DFT results

AMSET without the carriers' screening of phonons (r²SCAN's bands fitted to HSE06's, with spin-orbit coupling) gives NaGaTe3 in Pnma (temperature: 600, bands: hse06, carriers: electrons, doping: 19) an AMSET-calculated electron mobility μ$_{e}$ at 600 K of 25 cm² V⁻¹ s⁻¹, an electron mobility μ$_{e}$ at 600 K along the second-highest-mobility axis (AMSET) of 22 cm² V⁻¹ s⁻¹, a ratio of POP to total scattering rate for electrons in the pristine crystal at T = 600 K of 94 %, a polar optical phonon scattering rate of electrons in the pure crystal at 600 K of 120.1 per ps, a μ$_{n}$ from AMSET at 600 K and 10¹⁹ electrons/cm³ of 21 cm² V⁻¹ s⁻¹ and an electrical conductivity at an electron concentration of 10¹⁹ cm⁻³ and 600 K (AMSET) of 34 S/cm. AMSET without the carriers' screening of phonons (r²SCAN's bands fitted to HSE06's, with spin-orbit coupling) gives the lead bismuth selenide Pb$_{7}$Bi$_{4}$Se$_{13}$ in C2/m, no. 12 an AMSET-calculated electron mobility μ$_{e}$ at 600 K of 73 cm² V⁻¹ s⁻¹, an AMSET thermopower at n = 10¹⁹ cm⁻³ and T = 600 K of -177 μV/K, an electron mobility μ$_{e}$ at 600 K along the second-highest-mobility axis (AMSET) of 73 cm² V⁻¹ s⁻¹, a polar optical phonon scattering rate of electrons in the pure crystal at 600 K of 118.8 per ps, a ratio of POP to total scattering rate for electrons in the pristine crystal at T = 600 K of 93 % and an electrical conductivity at an electron concentration of 10¹⁹ cm⁻³ and 600 K (AMSET) of 103 S/cm. AMSET without the carriers' screening of phonons (r²SCAN's bands fitted to HSE06's, with spin-orbit coupling) gives the sodium silver antimonide Na$_{2}$AgSb in Cmcm, no. 63 (temperature: 600, bands: hse06, carriers: electrons, doping: 19) an AMSET-calculated electron mobility μ$_{e}$ at 600 K of 37 cm² V⁻¹ s⁻¹, an electron mobility μ$_{e}$ at 600 K along the second-highest-mobility axis (AMSET) of 39 cm² V⁻¹ s⁻¹, a ratio of POP to total scattering rate for electrons in the pristine crystal at T = 600 K of 95 %, a polar optical phonon scattering rate of electrons in the pure crystal at 600 K of 112.7 per ps, a μ$_{n}$ from AMSET at 600 K and 10¹⁹ electrons/cm³ of 33 cm² V⁻¹ s⁻¹ and an electrical conductivity at an electron concentration of 10¹⁹ cm⁻³ and 600 K (AMSET) of 53 S/cm. AMSET without the carriers' screening of phonons (r²SCAN's bands fitted to HSE06's, with spin-orbit coupling) gives the magnesium mercury cadmium selenide MgHg$_{2}$CdSe$_{4}$ in I$\bar{4}$2m, no. 121 an AMSET-calculated electron mobility μ$_{e}$ at 600 K of 124 cm² V⁻¹ s⁻¹, an AMSET power factor at 600 K and optimal electron doping of 2.8 μW/(cm K²), an AMSET thermopower at n = 10¹⁹ cm⁻³ and T = 600 K of -130 μV/K, a peak n-type ZT at 600 K with an assumed lattice thermal conductivity of 0.14, an electron mobility μ$_{e}$ at 600 K along the second-highest-mobility axis (AMSET) of 126 cm² V⁻¹ s⁻¹ and a polar optical phonon scattering rate of electrons in the pure crystal at 600 K of 117.2 per ps. AMSET without the carriers' screening of phonons (r²SCAN's bands fitted to HSE06's, with spin-orbit coupling) gives the thallium indium gallium telluride Tl$_{2}$InGaTe$_{4}$ in P4/nbm, no. 125 (temperature: 600, bands: hse06, carriers: electrons, doping: 19) an AMSET-calculated electron mobility μ$_{e}$ at 600 K of 21 cm² V⁻¹ s⁻¹, an electron mobility μ$_{e}$ at 600 K along the second-highest-mobility axis (AMSET) of 19 cm² V⁻¹ s⁻¹, a ratio of POP to total scattering rate for electrons in the pristine crystal at T = 600 K of 97 %, a polar optical phonon scattering rate of electrons in the pure crystal at 600 K of 195.8 per ps, a μ$_{n}$ from AMSET at 600 K and 10¹⁹ electrons/cm³ of 21 cm² V⁻¹ s⁻¹ and an electrical conductivity at an electron concentration of 10¹⁹ cm⁻³ and 600 K (AMSET) of 33 S/cm. AMSET without the carriers' screening of phonons (r²SCAN's bands fitted to HSE06's, with spin-orbit coupling) predicts that the magnesium nickel oxide Mg$_{6}$NiO$_{8}$ in Fm$\bar{3}$m, no. 225 has an AMSET-calculated electron mobility μ$_{e}$ at 600 K of 6 cm² V⁻¹ s⁻¹, an AMSET power factor at 600 K and optimal electron doping of 4.3 μW/(cm K²), an AMSET thermopower at n = 10¹⁹ cm⁻³ and T = 600 K of -427 μV/K, a peak n-type ZT at 600 K with an assumed lattice thermal conductivity of 0.23, an electron mobility μ$_{e}$ at 600 K along the second-highest-mobility axis (AMSET) of 6 cm² V⁻¹ s⁻¹ and a polar optical phonon scattering rate of electrons in the pure crystal at 600 K of 256.5 per ps. AMSET without the carriers' screening of phonons (r²SCAN's bands fitted to HSE06's, with spin-orbit coupling) gives the thallium copper hafnium telluride TlCuHfTe$_{3}$ in P2$_{1}$/m, no. 11 (temperature: 600, bands: hse06, carriers: electrons, doping: 19) an AMSET-calculated electron mobility μ$_{e}$ at 600 K of 14 cm² V⁻¹ s⁻¹, an electron mobility μ$_{e}$ at 600 K along the second-highest-mobility axis (AMSET) of 10 cm² V⁻¹ s⁻¹, a ratio of POP to total scattering rate for electrons in the pristine crystal at T = 600 K of 97 %, a polar optical phonon scattering rate of electrons in the pure crystal at 600 K of 195.3 per ps, a μ$_{n}$ from AMSET at 600 K and 10¹⁹ electrons/cm³ of 13 cm² V⁻¹ s⁻¹ and an electrical conductivity at an electron concentration of 10¹⁹ cm⁻³ and 600 K (AMSET) of 21 S/cm. AMSET without the carriers' screening of phonons (r²SCAN's bands fitted to HSE06's, with spin-orbit coupling) gives ScSe$_{2}$Te$_{2}$Y in P$\bar{1}$, no. 2 (temperature: 600, bands: hse06, carriers: electrons, doping: 19) an AMSET-calculated electron mobility μ$_{e}$ at 600 K of 84 cm² V⁻¹ s⁻¹, a ratio of POP to total scattering rate for electrons in the pristine crystal at T = 600 K of 53 %, a polar optical phonon scattering rate of electrons in the pure crystal at 600 K of 76.8 per ps, a μ$_{n}$ from AMSET at 600 K and 10¹⁹ electrons/cm³ of 75 cm² V⁻¹ s⁻¹, an electrical conductivity at an electron concentration of 10¹⁹ cm⁻³ and 600 K (AMSET) of 121 S/cm and an AMSET thermopower at n = 10¹⁹ cm⁻³ and T = 600 K of -371 μV/K. AMSET without the carriers' screening of phonons (r²SCAN's bands fitted to HSE06's, with spin-orbit coupling) gives the palladium bromide PdBr$_{2}$ in Pnma, no. 62 an AMSET-calculated electron mobility μ$_{e}$ at 600 K of 53 cm² V⁻¹ s⁻¹, an AMSET power factor at 600 K and optimal electron doping of 16.5 μW/(cm K²), an AMSET thermopower at n = 10¹⁹ cm⁻³ and T = 600 K of -454 μV/K, a peak n-type ZT at 600 K with an assumed lattice thermal conductivity of 0.76, an electron mobility μ$_{e}$ at 600 K along the second-highest-mobility axis (AMSET) of 56 cm² V⁻¹ s⁻¹ and a polar optical phonon scattering rate of electrons in the pure crystal at 600 K of 36.9 per ps. AMSET without the carriers' screening of phonons (r²SCAN's bands fitted to HSE06's, with spin-orbit coupling) predicts that CdSbP in P41212 (temperature: 600, bands: hse06, carriers: electrons, doping: 19) has an AMSET-calculated electron mobility μ$_{e}$ at 600 K of 42 cm² V⁻¹ s⁻¹, an electron mobility μ$_{e}$ at 600 K along the second-highest-mobility axis (AMSET) of 53 cm² V⁻¹ s⁻¹, a ratio of POP to total scattering rate for electrons in the pristine crystal at T = 600 K of 96 %, a polar optical phonon scattering rate of electrons in the pure crystal at 600 K of 57.3 per ps, a μ$_{n}$ from AMSET at 600 K and 10¹⁹ electrons/cm³ of 32 cm² V⁻¹ s⁻¹ and an electrical conductivity at an electron concentration of 10¹⁹ cm⁻³ and 600 K (AMSET) of 51 S/cm. AMSET without the carriers' screening of phonons (r²SCAN's bands fitted to HSE06's, with spin-orbit coupling) gives ordered SnTe$_{0.5}$Se$_{0.5}$ in Pmc2$_{1}$, no. 26 (temperature: 600, bands: hse06, carriers: electrons, doping: 19) an AMSET-calculated electron mobility μ$_{e}$ at 600 K of 72 cm² V⁻¹ s⁻¹, an electron mobility μ$_{e}$ at 600 K along the second-highest-mobility axis (AMSET) of 62 cm² V⁻¹ s⁻¹, a ratio of POP to total scattering rate for electrons in the pristine crystal at T = 600 K of 83 %, a polar optical phonon scattering rate of electrons in the pure crystal at 600 K of 80.9 per ps, a μ$_{n}$ from AMSET at 600 K and 10¹⁹ electrons/cm³ of 67 cm² V⁻¹ s⁻¹ and an electrical conductivity at an electron concentration of 10¹⁹ cm⁻³ and 600 K (AMSET) of 107 S/cm. AMSET without the carriers' screening of phonons (r²SCAN's bands fitted to HSE06's, with spin-orbit coupling) predicts that chalcopyrite AgInTe$_{2}$ (temperature: 600, bands: hse06, carriers: electrons, doping: 19) has an AMSET-calculated electron mobility μ$_{e}$ at 600 K of 502 cm² V⁻¹ s⁻¹, an electron mobility μ$_{e}$ at 600 K along the second-highest-mobility axis (AMSET) of 492 cm² V⁻¹ s⁻¹, a ratio of POP to total scattering rate for electrons in the pristine crystal at T = 600 K of 92 %, a polar optical phonon scattering rate of electrons in the pure crystal at 600 K of 30.7 per ps, a μ$_{n}$ from AMSET at 600 K and 10¹⁹ electrons/cm³ of 277 cm² V⁻¹ s⁻¹ and an electrical conductivity at an electron concentration of 10¹⁹ cm⁻³ and 600 K (AMSET) of 444 S/cm.